{"compound": "In6AuPt2Pd3", "space_group": "Immm, no. 71", "method": "PBEsol", "average nearest-neighbor distance around Au (CN = 8) [angstrom]": 2.884}
{"compound": "In3Au2CuPd3Hf3", "space_group": "Imm2, no. 44", "method": "r2SCAN", "average nearest-neighbor distance around Au (CN = 8) [angstrom]": 2.874}